First-principles data

r2SCAN+rVV10 gives a neutral H interstitial in TlGeVCl6 [P312] (27-atom cell) a total magnetization of the cell of 7 μ_B and a maximum atom-resolved spin moment of 2.256 μ_B.
BLYP gives a Ge-for-Sb substitution (Ge_Sb) in RbSbF3Br [P-1] (1 in 6) a total magnetization of the cell of 1 μ_B and a maximum atom-resolved spin moment of 0.371 μ_B.
r2SCAN+D3(BJ) gives an As-for-S substitution (As_S) (site 5 of 6) in HfZrPtS6 [P3m1] (1 in 24) a total magnetization of the cell of 1 μ_B and a maximum atom-resolved spin moment of 0.213 μ_B.
DFT (PBEsol) predicts that As substituting for Cu in delafossite LaCuO2 [R-3m] (1 in 8) has a total magnetization of the cell of 2 μ_B.